{"compound": "(001)-oriented thortveitite-type Ca2As2O7 surface", "method": "DFT (r2SCAN)", "surface formation energy [J m-2]": 0.76}
{"compound": "palladium cadmium hydride Pd6Cd2H", "space_group": "Fm-3m, cubic", "system": "(100) surface", "method": "DFT (r2SCAN)", "surface formation energy [J m-2]": 1.42}
{"compound": "(010)-oriented intermetallic HfCu surface", "space_group": "Cmcm, orthorhombic", "method": "r2SCAN+rVV10", "surface formation energy [J m-2]": 2.06}
{"compound": "Zr8O3N", "space_group": "C2/m", "system": "(100) surface", "method": "DFT (r2SCAN)", "surface formation energy [J m-2]": 1.81}
{"compound": "(001)-oriented orthorhombic perovskite SrZrO3 surface", "space_group": "Pnma, orthorhombic", "method": "r2SCAN+rVV10", "surface formation energy [J m-2]": 1.50}
{"compound": "lanthanum zinc oxide La3ZnO", "space_group": "Pm-3m, cubic", "system": "(111) surface", "method": "r2SCAN+rVV10", "surface formation energy [J m-2]": 1.15}
{"compound": "Mn2Ga3", "space_group": "P4/m", "system": "(110) surface", "method": "DFT (r2SCAN)", "surface formation energy [J m-2]": 1.16}
{"compound": "CuInSeS", "space_group": "Cc", "system": "(11-1) surface", "method": "DFT (r2SCAN)", "surface formation energy [J m-2]": 0.46}
{"compound": "tin molybdenum oxide Sn2MoO6", "space_group": "P4_2/mnm, tetragonal", "system": "(110) surface", "method": "DFT (r2SCAN)", "surface formation energy [J m-2]": 1.11}
{"compound": "Tm5Sb2", "space_group": "Cmcm", "system": "(010) surface", "method": "r2SCAN+rVV10", "surface formation energy [J m-2]": 1.01}
{"compound": "(211)-oriented V5Ge2B surface", "space_group": "I4/mcm, tetragonal", "method": "DFT (r2SCAN)", "surface formation energy [J m-2]": 2.37}
{"compound": "(11-21)-oriented intermetallic Ba3Ag3Au2 surface", "space_group": "P-62m, hexagonal", "method": "DFT (r2SCAN)", "surface formation energy [J m-2]": 0.49}
{"compound": "tungsten boride W2B", "space_group": "I4/mcm, tetragonal", "system": "(112) surface", "method": "DFT (r2SCAN)", "surface formation energy [J m-2]": 3.55}
{"compound": "(001)-oriented YPS surface", "space_group": "Pnma, orthorhombic", "method": "DFT (r2SCAN)", "surface formation energy [J m-2]": 0.52}
{"compound": "(100)-oriented PbY2Si2Se8 surface", "space_group": "Cc, monoclinic", "method": "r2SCAN+rVV10", "surface formation energy [J m-2]": 0.37}
{"compound": "(11-1)-oriented Sr3Ge2O7 surface", "space_group": "P2_1/c, monoclinic", "method": "r2SCAN+rVV10", "surface formation energy [J m-2]": 0.93}